Calculated properties

compound  symmetry  system  method  remark  isotropic ⁵⁷Fe hyperfine coupling a [MHz]  axial ⁵⁷Fe hyperfine coupling b (A∥ = a + 2b) [MHz]
rutile GeO2  P42/mnm  Fe on Ge's site, charge 0, spin 1, about D2h symmetry, nucleus: Fe with 6 O at 1.87 to 1.88 Å, part of the defect and with the most spin  r²SCAN on HSE06 geometries  transition-metal guests' couplings missed their lab check; the orbital term is left out, and may be large  -13.6  10.2
zinc blende SiGe  F-43m  Fe atom occupying a Si lattice site, an ordered alloy, charge -1, spin 5/2, about Td symmetry, nucleus: Fe with 4 Ge at 2.43 Å, part of the defect and with the most spin  r²SCAN on HSE06 geometries  transition-metal guests' couplings missed their lab check; the ground state is unsure; the orbital term is left out, and may be large  -1.06  0.00
diamond-cubic germanium  -  Fe substitutional, at the measured lattice, charge -2, spin 2, about D2d symmetry, nucleus: Fe with 4 Ge at 2.40 Å, part of the defect and with the most spin  r²SCAN on HSE06 geometries  transition-metal guests' couplings missed their lab check; the orbital term is left out, and may be large  -1.48  -3.47
wurtzite gallium mononitride  P63mc  Fe–As defect pair (Fe_Ga–As_N), charge 0, spin 5/2, about C3v symmetry, nucleus: Fe with 3 N at 1.95 Å and 1 As at 2.30 Å, part of the defect and with the most spin  DD-PBE0 on HSE06 geometries  transition-metal guests' couplings missed their lab check; the orbital term is left out, and may be large  -12.1  -0.57
hafnon (hafnium(IV) silicate)  -  Fe atom occupying a Hf lattice site, charge +1, spin 7/2, about C1 symmetry, nucleus: Fe with 6 O at 1.98 to 2.18 Å, part of the defect and with the most spin  r²SCAN on HSE06 geometries  transition-metal guests' couplings missed their lab check; the orbital term is left out, and may be large  -13.3  0.07
beta-gallium sesquioxide  -  Zn–Fe defect pair (Zn_Ga–Fe_Ga), charge +1, spin 3/2, on the Ga site with 4 O at a mean 1.84 Å and the Ga site with 6 O at a mean 2.00 Å, about C1 symmetry, nucleus: Fe with 6 O at 1.72 to 2.00 Å, part of the defect and with the most spin  DD-PBE0 on HSE06 geometries  transition-metal guests' couplings missed their lab check; the ground state is unsure; the orbital term is left out, and may be large  -14.0  1.15